Within GW (G0W0 from PBE), NaHS in #11 (+5.4% [001]/[010] shear strain) is found to have a calculated bandgap of 5.25 eV.